Relaxed structures from a DFT study of a Ga dangling bond (backed by three N) near the interface of HfO2 on GaN(0001)

They can include metastable forms and reference structures, such as a clean host or a free molecule. Learned potentials proposed many of the starting structures, and made any amorphous part.

A reaction's end (FGa75H5Hf36N75O73), relaxed in r2SCAN:
265
Lattice="11.4785 0 0 -0.4415 11.47 0 0.3635 -0.1144 23.3649" pbc="T T T"
N 6.716 0.417 0.081
N 8.936 2.598 0.065
N 5.774 3.373 0.074
N 2.562 3.978 0.109
N 10.971 4.728 0.141
N 4.889 6.378 0.116
N 1.837 7.026 0.148
N 10.253 7.87 0.1
N 0.997 10.251 0.114
N 0.565 1.588 0.165
N 7.005 8.635 0.212
N 4.164 9.344 0.215
N 8.007 5.636 0.267
N 9.327 10.923 0.326
N 3.663 0.975 0.357
Ga 4.366 4.564 0.716
Ga 0.553 8.429 0.704
Ga 8.823 9.072 0.721
Ga 8.481 0.842 0.778
Ga 10.721 2.911 0.794
Ga 7.544 3.785 0.772
Ga 1.254 5.261 0.796
Ga 9.833 6.11 0.823
Ga 5.842 10.079 0.844
Ga 2.795 10.592 0.764
Ga 5.388 1.622 0.864
Ga 2.24 2.202 0.884
Ga 6.629 6.856 0.942
Ga 3.554 7.602 0.892
Ga -0.339 11.385 0.979
N 8.464 0.755 2.748
N 7.569 3.809 2.748
N 4.437 4.567 2.716
N 0.508 8.386 2.71
N 8.879 9.129 2.726
N 5.372 1.534 2.797
N 2.261 2.251 2.823
N 10.671 2.997 2.774
N 1.35 5.312 2.761
N 9.771 6.096 2.78
N 6.659 6.849 2.848
N 3.571 7.614 2.819
N 5.821 9.969 2.798
N 2.724 10.661 2.757
N -0.38 11.41 2.878
Ga 6.706 0.268 3.422
Ga 3.601 0.973 3.401
Ga 8.898 2.529 3.401
Ga 5.79 3.328 3.388
Ga 2.688 4.052 3.397
Ga 11.077 4.792 3.406
Ga 8.015 5.58 3.424
Ga 4.881 6.325 3.424
Ga 1.789 7.097 3.399
Ga 10.22 7.888 3.383
Ga 7.127 8.659 3.409
Ga 4.051 9.412 3.402
Ga 0.975 10.133 3.422
Ga 9.304 10.905 3.407
Ga 0.496 1.744 3.454
N 5.795 3.299 5.344
N 6.694 0.231 5.365
N 3.592 0.979 5.355
N 0.489 1.752 5.397
N 8.893 2.516 5.367
N 2.695 4.053 5.359
N 11.083 4.806 5.374
N 8.005 5.58 5.378
N 4.899 6.342 5.37
N 1.802 7.1 5.366
N 10.207 7.873 5.359
N 7.124 8.638 5.37
N 4.036 9.393 5.359
N 0.943 10.146 5.38
N 9.316 10.914 5.367
Ga 8.453 0.729 6.006
Ga 5.362 1.501 5.965
Ga 2.266 2.258 5.98
Ga 10.651 3.031 6.032
Ga 7.565 3.79 5.989
Ga 4.464 4.56 5.986
Ga 1.367 5.319 6.009
Ga 9.772 6.091 6.01
Ga 6.667 6.856 5.996
Ga 3.571 7.617 5.997
Ga 0.484 8.368 6.022
Ga 8.885 9.137 6.023
Ga 5.796 9.913 5.991
Ga 2.712 10.664 5.993
Ga 11.087 11.427 5.991
N 11.525 -0.028 7.947
N 5.371 1.477 7.906
N 2.267 2.255 7.927
N 7.572 3.778 7.94
N 4.474 4.556 7.929
N 5.783 9.904 7.94
N 2.7 10.66 7.94
N 8.453 0.711 7.961
N 10.659 3.034 8.007
N 1.368 5.316 7.98
N 9.764 6.082 7.98
N 6.659 6.853 7.955
N 3.565 7.613 7.961
N 0.47 8.364 7.989
N 8.882 9.139 7.995
Ga 3.606 0.983 8.534
Ga 5.791 3.258 8.528
Ga 6.679 0.204 8.586
Ga 0.521 1.738 8.597
Ga 8.881 2.49 8.583
Ga 2.717 4.032 8.552
Ga 7.984 5.573 8.573
Ga 4.888 6.337 8.589
Ga 1.809 7.101 8.614
Ga 7.092 8.643 8.6
Ga 4.027 9.397 8.595
Ga 0.926 10.17 8.565
Ga 9.342 10.928 8.622
Ga 11.085 4.83 8.65
Ga 10.184 7.851 8.651
N 5.793 3.234 10.449
N 6.689 0.186 10.534
N 3.628 0.983 10.455
N 2.754 4.016 10.489
N 7.948 5.558 10.516
N 0.913 10.181 10.498
N 0.55 1.746 10.572
N 8.883 2.462 10.553
N 4.86 6.337 10.554
N 1.786 7.097 10.599
N 10.16 7.84 10.65
N 7.068 8.656 10.552
N 4.011 9.402 10.55
N 9.363 10.933 10.6
N 11.095 4.841 10.668
Ga 2.361 2.244 11.127
Ga 10.66 3.01 11.085
Ga 7.527 3.752 11.05
Ga 4.518 4.511 11.132
Ga 6.644 6.866 11.129
Ga 0.464 8.431 11.127
Ga 2.687 10.7 11.092
Ga 8.419 0.664 11.197
Ga 5.377 1.477 11.156
Ga 1.468 5.256 11.165
Ga 3.559 7.64 11.196
Ga 8.831 9.153 11.167
Ga 11.573 -0.033 11.27
Ga 9.654 6.05 11.335
Ga 5.742 9.934 11.282
H 8.57 9.374 12.739
O 10.589 2.788 12.936
O 7.476 3.575 12.905
O 4.858 4.248 12.948
O 2.491 11.008 12.873
O 5.346 1.269 12.955
O 2.506 2.343 13.01
O 2.122 5.26 12.956
O 6.442 6.907 12.971
O 0.68 8.636 12.98
O 0.308 0.07 13.14
O 8.306 0.588 13.123
O 9.084 5.934 13.081
O 3.424 7.851 13.079
O 5.64 9.914 13.136
H 9.158 8.734 13.385
Hf 8.814 2.461 13.928
Hf 1.577 7.05 13.881
Hf 0.708 1.939 13.987
Hf 6.585 5.105 14.073
F 9.696 8.266 14.142
Hf 3.907 0.823 14.163
Hf 5.171 8.03 14.193
Hf 3.456 4.38 14.379
Hf 1.22 10.187 14.36
O 4.794 6.037 14.627
O 11.448 5.989 14.631
Hf 6.883 11.083 14.69
Hf 9.46 6.25 15.007
O 6.853 9.003 14.973
O 8.844 4.117 15.063
O 1.865 0.81 15.17
O 1.513 3.418 15.18
O 3.071 10.454 15.182
O 10.46 1.868 15.383
O 2.456 5.934 15.413
O 7.751 1.688 15.549
O 3.994 2.536 15.458
O 1.458 8.281 15.475
O 5.551 0.397 15.553
O 7.469 6.382 15.609
O 6.041 4.107 15.747
O 11.325 10.158 15.832
O 8.566 10.714 15.89
O 4.309 8.384 16.113
Hf 0.715 4.946 16.291
O 9.693 7.889 16.531
Hf 10.715 0.189 16.689
Hf 6.006 2.239 16.698
Hf 7.832 8.811 16.691
O 10.017 5.253 16.795
Hf 9.361 3.162 16.908
Hf 4.188 10.388 16.862
Hf 2.524 2.222 17.038
Hf 2.986 7.138 17.008
O 6.248 10.195 17.113
Hf 0.01 8.602 17.235
O 2.448 4.35 17.333
O 4.647 5.853 17.3
Hf 6.668 5.485 17.411
O 0.762 6.59 17.479
O 0.852 1.217 17.566
O 7.529 3.479 17.592
O 11.403 3.62 17.599
O 3.554 0.523 17.72
O 6.826 7.53 17.949
O 2.11 8.925 17.863
O 9.801 1.458 18.049
O 4.428 2.833 18.108
O 10.652 10.239 18.228
O 6.137 0.941 18.355
O 8.207 9.578 18.677
Hf 3.821 4.731 18.799
Hf 10.422 5.668 18.817
O 8.456 5.877 18.755
O 4.456 9.857 18.858
O 3.068 6.72 19.072
Hf 11.521 2.287 19.19
O 10.627 7.671 19.161
Hf 6.4 10.592 19.154
O 2.113 2.799 19.33
O 5.87 4.873 19.252
Hf 4.34 1.142 19.628
O 10.068 3.77 19.604
Hf 7.881 7.6 19.741
Hf 2.883 8.937 19.724
Hf 9.659 10.497 19.966
O 11.424 0.586 20.323
O 8.375 0.191 20.437
O 2.375 10.733 20.364
O 6.453 8.962 20.474
O 5.727 0.071 20.747
O 5.549 2.516 20.695
O 1.332 5.172 20.788
O 1.405 7.948 20.892
O 3.891 4.706 20.954
O 10.033 5.93 21.049
O 9.066 8.733 20.975
O 4.034 7.917 21.11
Hf 6.138 4.419 21.161
O 6.885 6.471 21.182
O 2.951 1.512 21.315
O 11.648 2.884 21.279
O 7.928 3.444 21.259
Hf 10.881 7.837 21.288
O 11.167 9.881 21.265
Hf 2.117 3.367 21.426
Hf 2.654 6.453 21.446
Hf 7.102 1.355 21.502
Hf 1.454 -0.046 21.616
Hf 9.974 3.966 21.643
Hf 5.783 8.043 22.077
H 8.268 5.764 22.641
H 3.983 0.965 22.703
H 9.8 10.808 22.68

A reaction's end (FGa75H5Hf36N75O73), relaxed in r2SCAN:
265
Lattice="11.4785 0 0 -0.4415 11.47 0 0.3635 -0.1144 23.3649" pbc="T T T"
N 6.717 0.417 0.083
N 8.942 2.599 0.07
N 5.775 3.374 0.071
N 2.56 3.974 0.108
N 10.974 4.725 0.136
N 4.887 6.378 0.122
N 1.832 7.022 0.131
N 10.25 7.87 0.102
N 0.995 10.252 0.11
N 0.566 1.588 0.172
N 6.998 8.634 0.212
N 4.161 9.344 0.215
N 8.006 5.637 0.271
N 9.326 10.924 0.324
N 3.665 0.976 0.364
Ga 4.365 4.565 0.714
Ga 0.555 8.427 0.698
Ga 8.817 9.073 0.718
Ga 8.482 0.844 0.78
Ga 10.726 2.913 0.802
Ga 7.545 3.787 0.772
Ga 1.256 5.263 0.791
Ga 9.833 6.107 0.821
Ga 5.838 10.078 0.841
Ga 2.794 10.594 0.763
Ga 5.389 1.624 0.865
Ga 2.241 2.2 0.888
Ga 6.629 6.857 0.945
Ga 3.544 7.601 0.886
Ga -0.339 11.385 0.979
N 8.465 0.763 2.749
N 7.57 3.817 2.748
N 4.437 4.574 2.714
N 0.508 8.394 2.706
N 8.878 9.137 2.724
N 5.374 1.542 2.799
N 2.262 2.259 2.825
N 10.672 3.006 2.779
N 1.35 5.32 2.758
N 9.773 6.103 2.778
N 6.659 6.857 2.85
N 3.569 7.621 2.815
N 5.821 9.976 2.797
N 2.723 10.668 2.757
N -0.38 11.416 2.879
Ga 6.707 0.276 3.421
Ga 3.603 0.98 3.4
Ga 8.898 2.538 3.401
Ga 5.791 3.337 3.386
Ga 2.688 4.061 3.396
Ga 11.078 4.803 3.407
Ga 8.017 5.589 3.424
Ga 4.88 6.334 3.421
Ga 1.788 7.106 3.398
Ga 10.22 7.896 3.38
Ga 7.127 8.668 3.408
Ga 4.05 9.419 3.398
Ga 0.975 10.139 3.421
Ga 9.304 10.913 3.407
Ga 0.497 1.751 3.454
N 5.797 3.315 5.343
N 6.696 0.244 5.365
N 3.594 0.993 5.353
N 0.49 1.766 5.396
N 8.895 2.533 5.367
N 2.696 4.069 5.357
N 11.083 4.824 5.375
N 8.008 5.598 5.378
N 4.9 6.357 5.369
N 1.802 7.116 5.366
N 10.208 7.89 5.358
N 7.126 8.652 5.369
N 4.037 9.407 5.357
N 0.944 10.159 5.38
N 9.318 10.929 5.367
Ga 11.53 -0.027 5.99
Ga 8.455 0.746 6.004
Ga 5.364 1.517 5.961
Ga 2.268 2.274 5.976
Ga 10.654 3.048 6.028
Ga 7.567 3.809 5.986
Ga 4.465 4.576 5.984
Ga 1.368 5.335 6.008
Ga 9.773 6.112 6.014
Ga 6.668 6.871 5.997
Ga 3.571 7.631 5.995
Ga 0.483 8.384 6.023
Ga 8.885 9.153 6.023
Ga 5.798 9.926 5.989
Ga 2.714 10.678 5.989
N 11.53 -0.005 7.946
N 5.374 1.5 7.902
N 2.27 2.277 7.922
N 7.576 3.808 7.937
N 4.476 4.577 7.927
N 5.786 9.919 7.939
N 2.703 10.681 7.937
N 8.457 0.738 7.958
N 10.665 3.059 8.002
N 1.37 5.338 7.978
N 9.766 6.115 7.989
N 6.66 6.875 7.958
N 3.564 7.631 7.959
N 0.467 8.387 7.992
N 8.88 9.164 7.997
Ga 3.607 1.006 8.527
Ga 5.797 3.283 8.523
Ga 2.719 4.054 8.548
Ga 6.681 0.223 8.573
Ga 0.526 1.762 8.596
Ga 8.886 2.521 8.574
Ga 11.086 4.856 8.647
Ga 7.987 5.6 8.581
Ga 4.889 6.358 8.59
Ga 1.807 7.123 8.612
Ga 7.096 8.661 8.607
Ga 4.027 9.415 8.588
Ga 0.93 10.192 8.565
Ga 9.347 10.954 8.62
Ga 10.181 7.888 8.666
N 3.63 1.01 10.448
N 5.804 3.264 10.446
N 6.694 0.203 10.517
N 8.892 2.508 10.537
N 2.756 4.044 10.484
N 7.957 5.594 10.527
N 4.01 9.42 10.543
N 0.921 10.207 10.499
N 0.558 1.775 10.571
N 4.861 6.36 10.556
N 1.78 7.122 10.594
N 7.073 8.675 10.566
N 9.369 10.971 10.597
N 11.092 4.877 10.663
N 10.151 7.904 10.681
Ga 5.385 1.501 11.132
Ga 2.369 2.273 11.132
Ga 10.669 3.042 11.083
Ga 7.534 3.787 11.054
Ga 4.52 4.533 11.13
Ga 6.643 6.889 11.148
Ga 0.47 8.463 11.141
Ga 2.695 10.727 11.087
Ga 8.424 0.715 11.16
Ga 1.464 5.282 11.155
Ga 3.552 7.66 11.191
Ga 8.81 9.217 11.193
Ga 11.58 -0.006 11.265
Ga 9.664 6.102 11.331
Ga 5.742 9.949 11.261
O 5.366 1.292 12.925
O 10.623 2.825 12.935
O 7.511 3.664 12.913
O 4.841 4.247 12.946
O 2.519 11.024 12.871
O 2.525 2.387 13.015
O 2.092 5.265 12.954
O 6.402 6.906 12.985
O 0.685 8.646 12.996
F 8.387 9.669 12.951
O 0.34 0.076 13.131
O 8.269 0.735 13.057
O 9.148 6.125 13.09
O 3.391 7.853 13.074
O 5.608 9.908 13.117
H 9.855 8.159 13.744
Hf 8.844 2.51 13.931
Hf 1.555 7.042 13.902
Hf 0.721 1.923 13.984
Hf 6.524 5.114 14.092
Hf 3.976 0.811 14.165
Hf 5.113 8.01 14.205
Hf 3.4 4.345 14.353
H 9.956 8.52 14.389
Hf 1.27 10.199 14.37
Hf 6.974 10.952 14.47
O 4.742 6.027 14.636
O 11.437 5.994 14.663
Hf 9.443 6.226 15.042
O 6.764 8.962 15.011
O 8.912 4.168 15.056
O 1.917 0.797 15.152
O 1.525 3.401 15.19
O 3.142 10.441 15.166
O 10.498 1.84 15.352
O 2.434 5.91 15.426
O 5.693 0.356 15.493
O 4.025 2.511 15.45
O 1.473 8.28 15.49
O 7.865 1.802 15.612
O 7.445 6.372 15.615
O 6.06 4.097 15.765
O 11.326 10.146 15.803
O 8.544 10.675 15.832
O 4.286 8.369 16.153
Hf 0.7 4.924 16.311
O 9.678 7.913 16.409
Hf 10.691 0.168 16.662
Hf 6.055 2.208 16.682
Hf 7.789 8.801 16.7
O 10.003 5.249 16.844
Hf 9.327 3.127 16.91
Hf 4.263 10.399 16.852
Hf 2.531 2.192 17.024
Hf 2.969 7.117 17.026
Hf 0.003 8.595 17.232
O 6.264 10.13 17.2
O 4.639 5.831 17.307
O 2.429 4.331 17.356
Hf 6.664 5.463 17.432
O 0.85 1.179 17.535
O 0.73 6.569 17.502
O 7.522 3.472 17.635
O 11.394 3.568 17.572
O 3.573 0.505 17.678
O 2.038 8.881 17.901
O 9.794 1.425 18.035
O 6.838 7.495 17.965
O 4.439 2.817 18.1
O 10.638 10.223 18.204
O 6.124 0.903 18.334
O 8.217 9.547 18.693
Hf 3.822 4.704 18.799
Hf 10.42 5.646 18.84
O 8.448 5.839 18.793
O 4.424 9.866 18.863
O 3.074 6.707 19.087
O 10.532 7.669 19.148
Hf 11.534 2.257 19.17
Hf 6.399 10.562 19.195
O 2.133 2.717 19.316
O 5.863 4.866 19.264
Hf 4.337 1.139 19.606
O 10.082 3.739 19.606
Hf 7.905 7.579 19.747
Hf 2.865 8.94 19.728
Hf 9.656 10.476 19.961
O 11.41 0.57 20.312
O 8.372 0.173 20.441
O 2.347 10.736 20.352
O 6.444 8.927 20.47
O 5.555 2.505 20.682
O 1.345 5.128 20.729
O 5.72 0.067 20.752
O 1.372 7.915 20.869
O 3.892 4.685 20.959
O 9.051 8.734 21.011
O 10.05 5.909 21.062
O 4.011 7.918 21.126
Hf 6.145 4.407 21.165
O 6.891 6.455 21.195
O 2.963 1.496 21.332
O 11.664 2.857 21.276
O 7.935 3.427 21.261
Hf 10.86 7.831 21.3
O 11.171 9.87 21.256
Hf 2.13 3.343 21.428
Hf 2.64 6.434 21.412
Hf 7.1 1.347 21.502
Hf 1.442 -0.044 21.615
Hf 9.987 3.937 21.644
Hf 5.773 8.022 22.079
H 8.268 5.758 22.644
H 3.981 0.965 22.709
H 9.794 10.811 22.678

A reaction's end (FGa75H3Hf36N75O73), relaxed in r2SCAN:
263
Lattice="11.4785 0 0 -0.4415 11.47 0 0.3635 -0.1144 23.3649" pbc="T T T"
N 6.721 0.414 0.082
N 8.951 2.597 0.078
N 5.779 3.371 0.077
N 2.566 3.969 0.111
N 10.98 4.72 0.143
N 4.893 6.374 0.116
N 1.835 7.02 0.126
N 10.252 7.868 0.098
N 0.998 10.248 0.108
N 0.57 1.584 0.181
N 7 8.63 0.205
N 4.165 9.341 0.211
N 8.011 5.633 0.271
N 9.33 10.921 0.324
N 3.671 0.972 0.367
Ga 4.371 4.563 0.716
Ga 0.558 8.424 0.695
Ga 8.817 9.072 0.717
Ga 8.485 0.841 0.781
Ga 10.734 2.908 0.812
Ga 7.548 3.784 0.776
Ga 1.263 5.26 0.792
Ga 9.837 6.103 0.822
Ga 5.84 10.073 0.838
Ga 2.799 10.589 0.762
Ga 5.395 1.621 0.869
Ga 2.247 2.196 0.892
Ga 6.631 6.855 0.942
Ga 3.551 7.599 0.88
Ga -0.335 11.38 0.983
N 4.443 4.572 2.717
N 0.513 8.39 2.704
N 8.882 9.134 2.722
N 8.47 0.761 2.75
N 5.38 1.539 2.802
N 2.269 2.255 2.829
N 10.678 3.002 2.785
N 7.576 3.814 2.751
N 1.357 5.317 2.759
N 9.778 6.1 2.779
N 6.665 6.854 2.848
N 3.576 7.618 2.812
N 5.826 9.973 2.796
N 2.729 10.664 2.757
N -0.375 11.412 2.881
Ga 6.713 0.271 3.424
Ga 3.609 0.976 3.403
Ga 8.903 2.534 3.405
Ga 5.797 3.334 3.39
Ga 2.695 4.058 3.398
Ga 11.085 4.801 3.409
Ga 8.021 5.587 3.426
Ga 4.886 6.332 3.423
Ga 1.796 7.103 3.396
Ga 10.225 7.894 3.379
Ga 7.131 8.664 3.408
Ga 4.056 9.415 3.399
Ga 0.982 10.136 3.422
Ga 9.309 10.91 3.409
Ga 0.504 1.746 3.458
N 5.804 3.312 5.347
N 6.702 0.24 5.369
N 3.601 0.99 5.356
N 0.497 1.762 5.4
N 8.9 2.53 5.371
N 2.704 4.066 5.361
N 11.09 4.82 5.376
N 8.013 5.596 5.38
N 4.908 6.355 5.372
N 1.81 7.113 5.364
N 10.215 7.888 5.356
N 7.132 8.649 5.369
N 4.045 9.404 5.359
N 0.952 10.158 5.38
N 9.324 10.926 5.367
Ga 8.462 0.741 6.009
Ga 5.371 1.514 5.965
Ga 2.276 2.27 5.979
Ga 10.66 3.044 6.03
Ga 7.574 3.807 5.992
Ga 4.473 4.574 5.988
Ga 1.375 5.333 6.008
Ga 9.78 6.108 6.012
Ga 6.676 6.87 6.003
Ga 3.579 7.628 5.997
Ga 0.492 8.382 6.019
Ga 8.891 9.151 6.022
Ga 5.806 9.922 5.995
Ga 2.722 10.675 5.993
Ga 11.095 11.438 5.994
N 5.381 1.499 7.906
N 2.277 2.274 7.925
N 7.583 3.806 7.944
N 4.485 4.575 7.932
N 5.797 9.915 7.946
N 2.713 10.679 7.942
N 11.536 -0.011 7.95
N 8.465 0.732 7.964
N 10.671 3.054 8.005
N 1.377 5.337 7.979
N 9.774 6.111 7.983
N 6.67 6.876 7.967
N 3.574 7.629 7.962
N 0.48 8.386 7.984
N 8.888 9.161 7.99
Ga 3.615 1.005 8.533
Ga 5.804 3.28 8.53
Ga 2.726 4.051 8.548
Ga 6.688 0.221 8.578
Ga 0.532 1.757 8.597
Ga 8.892 2.515 8.579
Ga 11.092 4.852 8.644
Ga 7.998 5.6 8.587
Ga 4.899 6.357 8.597
Ga 1.815 7.123 8.613
Ga 7.113 8.662 8.623
Ga 4.038 9.412 8.593
Ga 0.938 10.187 8.568
Ga 9.353 10.943 8.629
Ga 10.193 7.888 8.653
N 6.697 0.204 10.521
N 3.638 1.012 10.456
N 8.895 2.499 10.546
N 5.812 3.262 10.454
N 2.761 4.042 10.485
N 7.974 5.596 10.538
N 4.023 9.419 10.549
N 0.931 10.203 10.504
N 0.563 1.771 10.571
N 4.872 6.36 10.564
N 1.788 7.123 10.597
N 10.173 7.9 10.64
N 7.098 8.677 10.586
N 9.376 10.954 10.605
N 11.098 4.871 10.659
Ga 5.392 1.499 11.148
Ga 2.37 2.273 11.134
Ga 10.674 3.038 11.081
Ga 7.544 3.79 11.053
Ga 4.524 4.531 11.128
Ga 1.467 5.282 11.147
Ga 0.47 8.46 11.141
Ga 2.705 10.725 11.086
Ga 8.434 0.695 11.159
Ga 6.657 6.891 11.158
Ga 3.558 7.66 11.197
Ga 8.849 9.189 11.24
Ga 11.583 -0.012 11.265
Ga 9.691 6.123 11.318
Ga 5.759 9.948 11.266
O 5.369 1.286 12.944
O 10.614 2.813 12.931
O 7.52 3.69 12.918
O 4.816 4.227 12.949
O 2.513 11.025 12.868
O 2.512 2.397 13.021
O 2.073 5.265 12.952
O 6.396 6.896 12.994
O 0.622 8.631 13.009
F 8.613 9.502 13.024
O 0.342 0.081 13.13
O 8.286 0.679 13.06
O 9.232 6.273 13.083
O 3.375 7.867 13.081
O 5.638 9.916 13.12
Hf 8.828 2.49 13.912
Hf 1.526 7.039 13.901
Hf 0.709 1.925 13.99
Hf 6.463 5.101 14.099
Hf 3.955 0.809 14.171
Hf 5.113 8.021 14.199
Hf 3.36 4.337 14.345
Hf 1.248 10.196 14.354
Hf 6.945 11.008 14.533
O 4.708 6.027 14.627
O 11.434 5.971 14.677
Hf 9.429 6.208 15.025
O 6.755 8.986 15.017
O 8.948 4.133 15.051
O 1.909 0.801 15.151
O 1.504 3.402 15.205
O 3.118 10.432 15.163
O 10.479 1.837 15.359
O 2.416 5.908 15.429
O 5.643 0.354 15.515
O 7.807 1.745 15.548
O 4.006 2.514 15.451
O 1.454 8.276 15.486
O 7.431 6.331 15.588
O 6.042 4.087 15.777
O -0.137 10.169 15.81
O 8.54 10.702 15.86
O 4.28 8.362 16.142
O 9.695 7.943 16.244
Hf 0.693 4.935 16.326
Hf 10.698 0.172 16.672
Hf 6.038 2.201 16.689
Hf 7.819 8.828 16.671
Hf 9.351 3.129 16.901
O 9.982 5.259 16.859
Hf 4.235 10.383 16.854
Hf 2.531 2.196 17.031
Hf 2.972 7.11 17.022
Hf -0.002 8.591 17.192
O 6.25 10.133 17.186
O 4.649 5.84 17.313
O 2.427 4.339 17.365
Hf 6.676 5.452 17.429
O 0.847 1.194 17.54
O 0.719 6.581 17.514
O 7.534 3.447 17.605
O 11.379 3.589 17.6
O 3.566 0.503 17.685
O 6.893 7.489 17.927
O 2.039 8.883 17.883
O 9.797 1.429 18.039
O 4.435 2.816 18.098
O 10.64 10.206 18.198
O 6.123 0.907 18.343
O 8.215 9.559 18.679
Hf 3.828 4.708 18.801
O 8.426 5.791 18.821
Hf 10.401 5.619 18.856
O 4.419 9.851 18.86
O 3.074 6.708 19.084
O 10.432 7.652 19.125
Hf 11.534 2.255 19.186
Hf 6.392 10.557 19.184
O 2.14 2.706 19.32
O 5.867 4.846 19.257
Hf 4.331 1.137 19.612
O 10.076 3.717 19.634
Hf 7.929 7.577 19.723
Hf 2.853 8.935 19.72
Hf 9.652 10.474 19.957
O 11.403 0.566 20.315
O 2.341 10.731 20.348
O 8.367 0.167 20.438
O 6.446 8.91 20.445
O 5.714 0.056 20.75
O 5.547 2.501 20.688
O 1.354 5.113 20.719
O 1.349 7.896 20.843
O 3.898 4.692 20.959
O 9.042 8.744 21.016
O 10.059 5.898 21.074
O 4.001 7.924 21.128
Hf 6.154 4.405 21.164
O 6.897 6.452 21.184
O 11.174 9.864 21.246
O 2.962 1.486 21.338
O 11.676 2.85 21.29
O 7.933 3.415 21.269
Hf 10.843 7.829 21.302
Hf 2.14 3.34 21.432
Hf 2.634 6.433 21.405
Hf 7.094 1.337 21.498
Hf 1.441 -0.05 21.617
Hf 9.991 3.922 21.665
Hf 5.78 8.015 22.062
H 8.272 5.753 22.643
H 3.987 0.962 22.713
H 9.796 10.81 22.677
